Computed values

SrGa$_{2}$Se$_{4}$ (space group I422) was studied in r²SCAN, where its maximum phonon frequency ω$_{max}$ at the Gamma point (no NAC) equals 289 1/cm, its position of the strongest IR band equals 217 1/cm, its IR intensity ratio I$_{max}$/ΣI equals 44 %, its integrated molar absorption coefficient of the strongest IR line equals 635 km/mol per formula unit and its volume-normalised total infrared band strength equals 7.54 km/mol per Å³.

dolomite-type BaTi(BO$_{3}$)$_{2}$ (space group R$\bar{3}$) was studied in r²SCAN, where its maximum phonon frequency ω$_{max}$ at the Gamma point (no NAC) equals 1233 1/cm, its dominant Raman peak position (120–400 cm⁻¹ window) equals 376 1/cm, its dS/dΩ of the strongest Raman line within 120–400 cm⁻¹ equals 200.1 10⁻⁹ per cm and steradian, its Raman efficiency summed over all non-longitudinal modes between 120 and 400 cm⁻¹ equals 391.2 10⁻⁹ per cm and steradian and its integrated intensity of the strongest Raman peak between 120 and 400 cm⁻¹ relative to the whole spectrum equals 27 %.

Within r²SCAN, CaN$_{2}$ (space group I4/mmm) is found to have a maximum phonon frequency ω$_{max}$ at the Gamma point (no NAC) of 1525 1/cm, a lowest optic-mode frequency ω$_{opt}$,min of 246 1/cm and a root-mean-square vibrational frequency of 549 1/cm.

Al(H$_{2}$PO$_{2}$)$_{3}$ (space group R$\bar{3}$) was studied in r²SCAN, where its maximum phonon frequency ω$_{max}$ at the Gamma point (no NAC) equals 2500 1/cm, its dominant Raman peak position (700–1400 cm⁻¹ window) equals 1119 1/cm, its dS/dΩ of the strongest Raman line within 700–1400 cm⁻¹ equals 71.3 10⁻⁹ per cm and steradian, its Raman efficiency summed over all non-longitudinal modes between 700 and 1400 cm⁻¹ equals 176.6 10⁻⁹ per cm and steradian and its integrated intensity of the strongest Raman peak between 700 and 1400 cm⁻¹ relative to the whole spectrum equals 12 %.

TaH2 (space group P63mc) was studied in r²SCAN, where its maximum phonon frequency ω$_{max}$ at the Gamma point (no NAC) equals 1571 1/cm, its lowest optic-mode frequency ω$_{opt}$,min equals 106 1/cm and its ν(H) with the other atoms fixed equals 1262 1/cm.

Within r²SCAN, Rb$_{3}$AgPdO$_{4}$ (space group Cmcm) is found to have a maximum phonon frequency ω$_{max}$ at the Gamma point (no NAC) of 586 1/cm, a position of the strongest IR band of 471 1/cm, an IR intensity ratio I$_{max}$/ΣI of 47 %, an integrated molar absorption coefficient of the strongest IR line of 1377 km/mol per formula unit and a volume-normalised total infrared band strength of 16.75 km/mol per Å³.

SrCd4Ge3 (space group P4/mmm) was studied in r²SCAN, where its maximum phonon frequency ω$_{max}$ at the Gamma point (no NAC) equals 225 1/cm, its lowest optic-mode frequency ω$_{opt}$,min equals 30 1/cm and its Sr vibrational wavenumber (in phase with its own images) equals 80 1/cm.

Within r²SCAN, KSbCl$_{2}$F$_{2}$ (space group P2$_{1}$/m) is found to have a maximum phonon frequency ω$_{max}$ at the Gamma point (no NAC) of 535 1/cm, a dominant Raman peak position (120–400 cm⁻¹ window) of 238 1/cm, a dS/dΩ of the strongest Raman line within 120–400 cm⁻¹ of 312.9 10⁻⁹ per cm and steradian, a Raman efficiency summed over all non-longitudinal modes between 120 and 400 cm⁻¹ of 651.2 10⁻⁹ per cm and steradian and an integrated intensity of the strongest Raman peak between 120 and 400 cm⁻¹ relative to the whole spectrum of 26 %.

Within r²SCAN, KOCN (space group Ima2) is found to have a maximum phonon frequency ω$_{max}$ at the Gamma point (no NAC) of 2212 1/cm, a ν (strongest Raman line) of 135 1/cm, a differential Raman cross-section per unit volume of the most intense peak above 50 cm⁻¹ of 51.5 10⁻⁹ per cm and steradian, a total Raman scattering efficiency above 50 cm⁻¹ (excluding LO modes) of 328.0 10⁻⁹ per cm and steradian and an integrated intensity of the strongest Raman peak relative to the total above 50 cm⁻¹ (LO modes excluded) of 16 %.

Within r²SCAN+rVV10, NaCaP (space group P4/nmm) is found to have a maximum phonon frequency ω$_{max}$ at the Gamma point (no NAC) of 258 1/cm, a ν (strongest Raman line) of 237 1/cm, a differential Raman cross-section per unit volume of the most intense peak above 50 cm⁻¹ of 279.3 10⁻⁹ per cm and steradian, a total Raman scattering efficiency above 50 cm⁻¹ (excluding LO modes) of 1106.3 10⁻⁹ per cm and steradian and an integrated intensity of the strongest Raman peak relative to the total above 50 cm⁻¹ (LO modes excluded) of 25 %.

KCu4As2 (space group R-3m) was studied in r²SCAN, where its maximum phonon frequency ω$_{max}$ at the Gamma point (no NAC) equals 226 1/cm, its lowest optic-mode frequency ω$_{opt}$,min equals 56 1/cm and its K vibrational wavenumber (in phase with its own images) equals 108 1/cm.

Within r²SCAN, Cs2(N3)Cl (space group I4/mmm) is found to have a maximum phonon frequency ω$_{max}$ at the Gamma point (no NAC) of 2111 1/cm, a dominant Raman peak position (120–400 cm⁻¹ window) of 153 1/cm, a dS/dΩ of the strongest Raman line within 120–400 cm⁻¹ of 557.4 10⁻⁹ per cm and steradian, a Raman efficiency summed over all non-longitudinal modes between 120 and 400 cm⁻¹ of 557.4 10⁻⁹ per cm and steradian and an integrated intensity of the strongest Raman peak between 120 and 400 cm⁻¹ relative to the whole spectrum of 68 %.

low-temperature Tl$_{3}$PbBr$_{5}$ was studied in r²SCAN+rVV10, where its maximum phonon frequency ω$_{max}$ at the Gamma point (no NAC) equals 136 1/cm, its dominant Raman peak position (120–400 cm⁻¹ window) equals 133 1/cm, its dS/dΩ of the strongest Raman line within 120–400 cm⁻¹ equals 315.7 10⁻⁹ per cm and steradian, its Raman efficiency summed over all non-longitudinal modes between 120 and 400 cm⁻¹ equals 347.3 10⁻⁹ per cm and steradian and its integrated intensity of the strongest Raman peak between 120 and 400 cm⁻¹ relative to the whole spectrum equals 22 %.

Cs$_{2}$PdCl$_{4}$F (space group Cmmm) was studied in r²SCAN, where its maximum phonon frequency ω$_{max}$ at the Gamma point (no NAC) equals 517 1/cm.

Ba$_{7}$PbCl$_{16}$ (space group Pmmm) was studied in r²SCAN+rVV10, where its maximum phonon frequency ω$_{max}$ at the Gamma point (no NAC) equals 208 1/cm, its dominant Raman peak position (120–400 cm⁻¹ window) equals 173 1/cm, its dS/dΩ of the strongest Raman line within 120–400 cm⁻¹ equals 66.6 10⁻⁹ per cm and steradian, its Raman efficiency summed over all non-longitudinal modes between 120 and 400 cm⁻¹ equals 207.4 10⁻⁹ per cm and steradian and its integrated intensity of the strongest Raman peak between 120 and 400 cm⁻¹ relative to the whole spectrum equals 30 %.

Within r²SCAN, Ca$_{2}$IrH$_{6}$ (space group Fm$\bar{3}$m) is found to have a maximum phonon frequency ω$_{max}$ at the Gamma point (no NAC) of 1838 1/cm, a lowest optic-mode frequency ω$_{opt}$,min of 163 1/cm and a H vibrational wavenumber (in phase with its own images) of 1153 1/cm.

Within r²SCAN, NaLu$_{2}$AuO$_{4}$ (space group P$\bar{3}$m1) is found to have a maximum phonon frequency ω$_{max}$ at the Gamma point (no NAC) of 655 1/cm, a ν (strongest Raman line) of 398 1/cm, a differential Raman cross-section per unit volume of the most intense peak above 50 cm⁻¹ of 71.7 10⁻⁹ per cm and steradian, a total Raman scattering efficiency above 50 cm⁻¹ (excluding LO modes) of 172.5 10⁻⁹ per cm and steradian and an integrated intensity of the strongest Raman peak relative to the total above 50 cm⁻¹ (LO modes excluded) of 42 %.

Within r²SCAN, fcc CoH is found to have a maximum phonon frequency ω$_{max}$ at the Gamma point (no NAC) of 878 1/cm, a lowest optic-mode frequency ω$_{opt}$,min of 878 1/cm and a H vibrational wavenumber (in phase with its own images) of 871 1/cm.

tetragonal SrSnO$_{3}$ (space group I4/mcm) (window: 50 200) was studied in r²SCAN, where its maximum phonon frequency ω$_{max}$ at the Gamma point (no NAC) equals 772 1/cm.

Within r²SCAN+rVV10, LiCl$_{3}$ (space group Pnma) is found to have a maximum phonon frequency ω$_{max}$ at the Gamma point (no NAC) of 477 1/cm.

Lu$_{7}$Y$_{2}$Cu$_{6}$ (space group I4/mmm) was studied in r²SCAN, where its maximum phonon frequency ω$_{max}$ at the Gamma point (no NAC) equals 138 1/cm, its lowest optic-mode frequency ω$_{opt}$,min equals 23 1/cm and its Y vibrational wavenumber (in phase with its own images) equals 91 1/cm.

LaNiH$_{4}$ (space group Cmcm) was studied in r²SCAN, where its maximum phonon frequency ω$_{max}$ at the Gamma point (no NAC) equals 1527 1/cm and its lowest optic-mode frequency ω$_{opt}$,min equals -160 1/cm.

SrAs2O6 (space group P-31m) was studied in r²SCAN+rVV10, where its maximum phonon frequency ω$_{max}$ at the Gamma point (no NAC) equals 761 1/cm, its dominant Raman peak position (700–1400 cm⁻¹ window) equals 750 1/cm, its dS/dΩ of the strongest Raman line within 700–1400 cm⁻¹ equals 208.2 10⁻⁹ per cm and steradian, its Raman efficiency summed over all non-longitudinal modes between 700 and 1400 cm⁻¹ equals 218.4 10⁻⁹ per cm and steradian and its integrated intensity of the strongest Raman peak between 700 and 1400 cm⁻¹ relative to the whole spectrum equals 81 %.

PaO$_{2}$Br (space group Cmcm) was studied in r²SCAN+rVV10, where its maximum phonon frequency ω$_{max}$ at the Gamma point (no NAC) equals 591 1/cm, its dominant Raman peak position (120–400 cm⁻¹ window) equals 172 1/cm, its dS/dΩ of the strongest Raman line within 120–400 cm⁻¹ equals 236.9 10⁻⁹ per cm and steradian, its Raman efficiency summed over all non-longitudinal modes between 120 and 400 cm⁻¹ equals 370.9 10⁻⁹ per cm and steradian and its integrated intensity of the strongest Raman peak between 120 and 400 cm⁻¹ relative to the whole spectrum equals 20 %.